Computed values

Formula; Space group; Case; Functional; Result
orthorhombic Ga₂AlSb₃; Imm2; -; rSCAN; volume per atom 29 Å3/atom
rhombohedral Pt₃NiTe₄; R3m; uniaxial strain ∥ [112̄0]: -3.6%, transverse dimensions constant; rev-vdW-DF2; "density of electronic states g(E) within roughly 0.2 eV on either side of the Fermi level 0.485 states/eV per atom; uniaxial stress (+ tensile, − compressive) -5.208 GPa"